Computed values

rhombohedral ordered Mg0.5Zn0.5SnO3 [R3] | DFT-PBE | shear modulus (Hill average) 63.69 GPa | Young's modulus (Hill average) 166.3 GPa | highest zone-centre vibration of the computed cell 622.0 cm⁻¹ | energy of mixing from ZnSnO3 and MgSnO3 in the R32 structure -4.371 meV/atom | Poisson's ratio (Hill average) 0.306 | longitudinal speed of sound in a polycrystal 6.183 km/s
tetragonal ordered Si0.75Ge0.25 [P-4m2] | WC | elastic constant C44 70.78 GPa